Computed values

Ag substituting for Al at the Σ3 (112)[1-10] symmetric tilt grain boundary in CsCl-type NiAl, 4.98 solute atoms per nm²; r2SCAN (remark: the solute changed the boundary's structure); shortest Ag-Ni distance: 2.46 Å; shortest Ag-Al distance: 2.53 Å; Bader charge of the Ag solute: -0.69 e; expansion normal to the boundary, relative to the clean one: 0.09 Å